Computed values

compound, space group, system, method, E_f [eV/atom]
bcc yttrium, Im-3m, ISPIN = 1, r²SCAN+rVV10, 0.1
lead copper titanium oxide Pb7CuTi8O24, P4mm, -, r2SCAN meta-GGA, -2.5